{"formula": "bare Mo(110) surface relative to amorphous SiO2 with 4.1 OH nm⁻²", "case": "initial uptake of MoCl5 after the inhibitor butyl(dimethylamino)dimethylsilane (100 Pa; a layer with a one-molecule gap in each cell wherever it stays), precursor at 10 Pa", "xc": "transition-state theory on r2SCAN+rVV10 (no better than guessing on published processes)", "remark": "this method missed its lab check on sticking probabilities; first steps on ideal surfaces, not a film's selectivity; one patch of a glass that a learned potential made; the slab has a lower form; this approach missed its lab check on selectivity; uptake on Mo(110) is rough; uptake on SiO2 is rough", "log10 of the relative uptake rate on Mo(110) versus SiO2 at 250 °C": 4.9, "log10 of the relative uptake rate on Mo(110) versus SiO2 at 400 °C": 4.9}